{"formula": "Hg segregated at the Σ7 (321)[-111] symmetric tilt grain boundary in fcc Al", "case": "one solute atom per 1.19 nm²", "xc": "DFT-r2SCAN", "remark": "this method missed its lab check", "segregation energy from a substitutional site in bulk Al (negative if bound) (most stable site) [eV]": -0.52}